| compound | symmetry | system | method | remark | result |
|---|---|---|---|---|---|
| amorphous InGaZnO_x (In/Ga/Zn molar ratio 2/1/3) | - | Ga atom (with a share of the trapped electrons; neighbours O at 1.84, 1.92 and 1.95 Å; nearest metal In at 2.67 Å; 3.8 Å from the defect) at interstitial H (charge -1; as a hydroxyl; nearest metals In at 2.5 Å, In at 2.5 Å, Zn at 2.9 Å, In at 2.9 Å and Zn at 3.0 Å) | DFT-r2SCAN | not checked against measurements; a learned potential made the glass; metals trap two of the electrons, and in HSE06 such forms are almost never as stable as charge +1; includes a lasting rearrangement of the glass; without the cell's charged background, about 0.2 eV higher per unit of positive charge; with the core hole its sign may differ | Ga 1s binding energy shift in the initial-state approximation, relative to the Ga mean in the pristine film 0.20 eV; Ga 1s binding energy shift without final-state effects, relative to the same atom in the absence of the defect 0.16 eV |
| hydroxylated m-HfO2(001) with 7.6 bridging OH/nm² | - | band of the O-H stretch of hydrogen-bonded OH bonded to two Hf (the higher in wavenumber of 2 such; one mode per cell) at the reacting site after the step O-H* + O-HfCl3* → (O)2HfCl2* + HCl (earlier: HfCl4 binds at O-H and loses Cl as HCl; one surface proton had also moved), 1.1 nm² cell | DFT-PBEsol | the product may have lower forms | average length of the stretching bonds 1.009 Å |
| a single Zn adatom on Pd(100) | - | - | DFT-PBEsol | - | shortest adatom–Pd bond length at the global-minimum site 2.48 Å; adsorption height at the most stable site, measured from the clean surface's topmost atom 1.49 Å; Bader charge at the most stable site 0.40 e; magnitude of the Hirshfeld atomic spin population N↑ − N↓ of the adatom at the minimum-energy site 0.00 μ_B |
| zinc-blende SiGe | - | silver substituting for silicon (AgSi), an ordered alloy, charge 0, spin 1/2, about Cs symmetry, nucleus: Si with 4 Ge at 2.36 to 2.40 Å, 4.78 Å from the atom with the most spin | DD-PBE0 on HSE06 geometries | not the lowest state that a search found; not HSE06's ground state; may be spin-contaminated; sensitive to the k-mesh | integrated spin magnetization in the atom's Voronoi volume -0.011 electrons |
| O at a subsurface interstitial site of the Si/Ti-terminated Ti5Si3(0001) surface | - | the most weakly bound atom of an adsorbed layer of 4.2 O atoms/nm² (2 per cell), with the others left on the surface, most stable site up to 2.15 Å deep | rev-vdW-DF2 | - | maximal host-lattice displacement u_max produced jointly by all O atoms in the cell 0.24 Å; energy cost of the host-lattice distortion caused by all O atoms in the cell together 0.54 eV |
| polar orthorhombic (Pca21) ZrO2 with Be on 3.12% of the cation sites and compensating vacancies on 1.56% of the O sites | - | (111) film at 0% biaxial strain, one quasi-random Zr31BeO63 cell, uniform polarization reversal through the tetragonal structure | DFT-PBEsol | not checked against measurements | energy barrier to polarisation reversal, ΔEb 21.0 meV per formula unit; energy difference between the reversed and initial states at fixed dopant positions 3.3 meV per formula unit; half the switched polarization along c 49.8 μC cm⁻² |
| α-germanium(II) selenide | Pnma | interstitial carbon (C_{i}) | DD-RSH-CAM | a lower state may be missing; not converged with the cell's size; a charge may not be stable; this method missed its lab check | (+1/0) level relative to the valence band maximum 0.38 eV |
| rhombohedral BaTiO3 | R3m | Ce on Ti's site | DFT-r2SCAN | - | net atomic charge of Ce from Bader analysis, defect charge state 0 2.30 e |
| tetragonal (P42/nmc) Hf0.5Zr0.5O2 co-doped with 3.12 at.% Si and 3.12 at.% Ce (cation basis) | - | stress-free, one quasi-random Hf15Zr15SiCeO64 cell | DFT-r2SCAN | not checked against measurements; the tetragonal cell is distorted, and is tetragonal only on average | shortest axis of the pseudocubic unit cell 5.086 Å; intermediate-length cell edge in the pseudocubic setting 5.087 Å; longest pseudocubic lattice constant 5.239 Å |
| hydrolysis of the Si–F bond of Si(OH)3-F in water | - | 2 further explicit waters, in pure water, an alternative to the lowest path found, associative path | ωB97M-V/C-PCM//B3LYP-D4 | this method missed its lab check | free energy of activation ΔG_act (25 °C, max. rise from reactants or any prior minimum) 88.9 kJ mol⁻¹ |
| α-cristobalite SiO2(101) with 4.9 F per nm², then modified (added HF: 3.7 per nm²) | - | recoil ejection of SiF2(OH) from the surface, kick along the outward normal to the group SiF2(OH) as a whole, which has 1 Si-O bond to the surface and whose Si lies 1.03 Å below the highest atom, 1.63 nm² cell at 0 K | DFT-r2SCAN | - | average QTAIM charge of the O atoms directly bonded to it before the impulse -1.61 e |
| bare GaAs(110) | - | reaction MeOH → OMe* + H* (dissociative adsorption), 1.35 nm² cell | r2SCAN+rVV10 | - | Bader charge on the reacting Ga atom in the transition state 1.01 e; Bader charge on the reacting As atom in the transition state -0.54 e; Bader charge on the reacting O atom in the transition state -1.14 e; Bader charge on the reacting H atom in the transition state 0.09 e |